Simulation summary

We ran DFT (PBEsol) on BaPb in No. 63 (biaxial ε_∥ = +0.8%, (001) plane) and found that its distance from Pb to its farthest first-shell neighbor is 3.104 Å and its perpendicular strain ε_⊥ along the (001) normal is -0.515 %.
We ran DFT (PBE) on B2 NiMn in No. 221 (under 4 GPa) and found that its electronic DOS g(E_F) is 0.803 states/eV per atom, its avg. Fermi velocity v_F is 3.442 10⁵ m/s, its DOS spin polarization near E_F is -70.20 % and its largest single-site spin moment (m_max) is 3.384 μB.